Simulation summary

Task: estimate the DFT-r2SCAN result for ordered Sn0.5Ge2.5N4 (Pm) (-2.4% biaxial strain in the (001) plane).
Answer: a 7.924 Å, lattice parameter b 3.063 Å, c-axis lattice parameter 8.258 Å, mass density 5.578 g/cc, average distance from each atom to its closest neighbor 1.836 Å and shortest Sn nearest-neighbour distance 1.962 Å

Task: estimate the DFT-PBEsol result for HfZrC2O8 (I-4m2) (at 1.5 GPa).
Answer: a 6.367 Å, c-axis lattice parameter 5.433 Å, mass density 6.359 g/cc and average distance from each atom to its closest neighbor 1.520 Å